Within r2SCAN+rVV10, the reaction O-[C4H12NSi]* + AlMe2(OiPr) → O-AlMe(OiPr)* + [C4H12NSi]Me (AlMe2(OiPr) = isopropoxodimethylaluminium) at a full inhibitor layer of bis(dimethylamino)dimethylsilane (bound by SiMe2(NMe2)2 + H* → SiC4H12N* + C2H7N; 2.1 per nm²) on amorphous SiO2 surface bearing 4.1 OH groups per nm² (simulation cell cross-section 1.45 nm²) (remark: not checked against measurements; one patch of a glass that a learned potential made; the slab has a lower form) is found to have a TS energy relative to separated reactants of 0.59 eV, an activation energy from the adsorbed state of 2.03 eV, a reaction energy before product desorption, relative to the separated reactants of -1.56 eV and a reaction energy from the separated reactants to the separated products of -0.29 eV.